Task: estimate the r²SCAN, from the optical spectrum result for Li4CuAl4Si3 (space group P-43m, cubic).
Answer: plasma frequency ωp of the free electrons 4.64 eV

Q: What does r²SCAN, from the optical spectrum give for MgAl2Zr7N11 (space group Cm, monoclinic)?
A: The plasma frequency ωp of the free electrons is 3.00 eV.

Q: What does r²SCAN, from the optical spectrum give for AlB4 (space group P6/mmm, hexagonal)?
A: The plasma frequency ωp of the free electrons is 7.98 eV.

Task: estimate the r²SCAN, from the optical spectrum result for Y4BiO4Te (space group P4/mmm, tetragonal).
Answer: plasma frequency ωp of the free electrons 3.42 eV